HSE06 ΔSCF on r²SCAN geometries gives Bi_{Si} in Si₂N₂O (space group Cmc2₁) (charge +1, atom: Si with 1 O at 1.62 Å and 3 N at 1.70 to 1.73 Å, 3.1 Å from the defect) (remark: such values missed their lab check; the frozen core may make Si's shifts 10 to 20% too large) a Si 2p core-level binding energy shift from the defect-free crystal of 0.74 eV.
rev-vdW-DF2//r²SCAN+rVV10 predicts that the ligand transfer O* + SOCl2 → O-SOCl* + Cl*, which hands Cl to a top Hf atom (originally bonded to 6 O) on clean m-HfO₂(1̄11) (1.31 nm² surface cell) (remark: not checked against measurements; the ligand ends on another atom) has a ΔE_rxn (separated reactants → product) of -2.66 eV.
rev-vdW-DF2 on r²SCAN+rVV10 geometries gives the reaction B-C + NH3 → B-NH2 + H-C of one molecule with one B-C bond in a-SiBCN (8 at.% H, Si₂₈B₂₄N₅₄C₈H₁₀ supercell) (mean of representative bonds, n = 3) (remark: barely checked against measurements; the glass is a bond-switching model; this glass's gap and easiest reactions may be those of defects; probably about 0.2 eV too low, to judge by coupled cluster on molecules; at some sites it includes the molecule's move from another atom, where it may react more easily) a transition-state energy above the molecule's lowest state beside the bond of 2.63 eV.
scalar-relativistic r²SCAN predicts that an isolated neutral Rh–Rh atom pair (lowest-energy spin-unrestricted solution found) has a twice the total spin projection (2S_z) at 0.35 Å of 4, a twice the total spin projection (2S_z) at 0.4 Å of 2, a twice the total spin projection (2S_z) at 0.45 Å of 2, a twice the total spin projection (2S_z) at 0.5 Å of 4, a twice the total spin projection (2S_z) at 0.7 Å of 2 and a twice the total spin projection (2S_z) at 0.8 Å of 2.